DFT results

Calculations on Rb2NaVCl6 (space group Fm-3m) with r²SCAN+U+rVV10 shifted to the HSE06 gap yield an E_onset (direct absorption, α = 10/μm) of 4.46 eV, a 589 nm absorption coefficient due to k-conserving transitions of 0.00 per μm and a η_max of an ideal 0.5 μm thick solar cell (direct transitions only) of 1.3 %.
With r2SCAN meta-GGA, we obtain for LuFeH5 (space group Cmcm) a C44 of 40.7 GPa, a C55 of 50.8 GPa and a C66 of 50.1 GPa.
With r2SCAN meta-GGA, we obtain for Sc2NiAg (space group P4/mmm) a CIELAB lightness of 69, a CIELAB a* (+ red, − green) of -4, a CIELAB yellow-blue coordinate b* of 2 and a chroma C* of 4.
With r²SCAN+U, we obtain for Ca2FeO3Cl (space group P4/nmm) an average electron effective mass of 19.00 m₀.